DFT results

Compound & Space group & Functional & Asymptotic Curie temperature [K] \\
\hline
Rb2RhTe3O12 & R-3m & r2SCAN & -18 \\
Ba5Gd8Zn4O21 & I4/m & r2SCAN & -19 \\